DFT results

the gas-phase dissociative electron attachment e⁻ + GeH2(OMe2) → GeH(OMe2) + H⁻
functional: ωB97M-V//ωB97X-D3(BJ)
remark: not checked against measurements
thermochemical threshold energy at 0 K: 2.24 eV

Mo-for-W substitution in a freestanding 2H-phase WS2 monolayer
functional: rev-vdW-DF2
remark: not checked against measurements
formation energy when neutral (from bcc Mo and bcc W): -0.21 eV

bare Ru(0001), reaction Ru(tmm)(CO)3 → Ru(tmm)(CO)2* + CO* (Ru(tmm)(CO)3 = tricarbonyl(trimethylenemethane)ruthenium) at a full inhibitor layer of hexanethiol (bound by HexSH → C6H13S* + ½ H2; 5.7 per nm²), 1.57 nm² cell
functional: r²SCAN+rVV10
remark: not checked against measurements; a spectator ligand has slipped on or left its metal; the inhibitors move aside, over an unknown barrier
reaction energy (from the separated reactants to the adsorbed products): 1.01 eV

amorphous 1:3:6 indium-gallium-zinc oxide, Zn atom (with a share of the trapped electrons; neighbours O at 1.91 and 1.97 Å; nearest metal In at 2.61 Å; 3.76 Å from the defect) at interstitial H (charge -1; as a hydroxyl; nearest metals Zn at 2.4 Å, Zn at 2.4 Å, Zn at 2.6 Å, Ga at 2.7 Å and Ga at 2.8 Å)
functional: DFT (r2SCAN)
remark: a learned potential made the glass; metals trap two of the electrons, and in HSE06 such forms are almost never as stable as charge +1; includes a lasting rearrangement of the glass
gain of s electrons in the atom's sphere (relative to the same atom without the defect): 0.06

clean (111) facet of Cu, reaction Ta(NMe2)5 → C10H29N5Ta* + H* (by C-H scission; Ta(NMe2)5 = pentakis(dimethylamido)tantalum) at a full inhibitor layer of acetic acid (bound by AcOH → C2H3O2* + ½ H2; 6.7 per nm²), 1.48 nm² cell
functional: rev-vdW-DF2//r²SCAN+rVV10
remark: not checked against measurements; a product has no bond to the surface, and might desorb; the inhibitors move aside, over an unknown barrier
reaction energy (from the separated reactants to the adsorbed products): 1.40 eV

gaseous Ti(MeCp)Cl3⁺, doublet, cation of: trichloro(methylcyclopentadienyl)titanium
functional: ωB97X-D3(BJ)
lowest Hirshfeld spin population on one Cl atom: 0.01
highest Hirshfeld spin population on one Cl atom: 0.11

H-doped In2O3 (Ia-3, 9.5×10²⁰ cm⁻³, 2.08% of O sites substituted), periodic array of neutral dopants, at the undoped r2SCAN lattice, no spin-orbit coupling
functional: LAK on r²SCAN geometries
remark: the same calculation in HSE06 missed its lab check
rise of the absorption edge (undoped host with as many electrons in rigid bands): 1.184 eV
optical effective mass (undoped host with as many electrons in rigid bands): 0.392 m_e
unscreened plasma energy (undoped host with as many electrons in rigid bands): 1.83 eV

the C11b WSi2(110) / about 10 Å of melt-quenched TiN / C11b WSi2(110) junction, the lowest in energy of 3 small samples, listed from the bottom up, close-packed rows parallel
functional: DFT (r2SCAN)
remark: a learned potential made the glass
net Bader charge per area of the lower WSi2: -1.1 e/nm²
net Bader charge per area of the TiN: 2.3 e/nm²
net Bader charge per area of the upper WSi2: -1.2 e/nm²

reconstructed fluorinated wurtzite ZnO(10-10) surface bearing F, after replacement of 1.5 O atoms per nm² with 2 F each, 1.34 nm² cell
functional: r²SCAN+rVV10
remark: a rebuilt layer, which a real surface needn't reach
mean Bader charge (added F bonded to 3 Zn, with at least one of those over 0.6 Å above it): -0.79 e
mean F-Zn bond length (added F bonded to 3 Zn, with at least one of those over 0.6 Å above it): 2.073 Å

bare TiN(100) slab, reaction Mo(cht)(CO)3 → Mo(cht)(CO)2* + CO* (Mo(cht)(CO)3 = tricarbonyl(cycloheptatriene)molybdenum) at a full inhibitor layer of butanethiol (bound by BuSH → C4H9S* + ½ H2; 5.6 per nm²), less one molecule per cell,, 1.78 nm² cell, gas at 10 Pa
functional: transition-state theory on rev-vdW-DF2//r²SCAN+rVV10
remark: not checked against measurements; from a constrained structure, not a true saddle; the reference layer relaxed to a lower form; with estimated vibrations
log10 of the rate constant of the reaction from the adsorbed state in s⁻¹ (250 °C): -31.7

disilicon dinitride oxide (Si2ON2) [Cmc21], Ag_Si
functional: r²SCAN with HSE06 band edges
remark: less sure for a partly filled d or f shell; an unsure finite-size correction; the host's gap may be too narrow
transition level above valence band (-2/-3): 4.55 eV
transition level below conduction band (-2/-3): 2.07 eV

SiHCl3/H/Si0.5Ge0.5(100)-(2×1) with 1 ML H, i.e. one H per surface dimer atom, coverage 0.82 per nm², intact
functional: ωB97M-V//r²SCAN+rVV10
remark: not checked against measurements; one random arrangement of the alloy
adsorption energy (negative if bound): -0.40 eV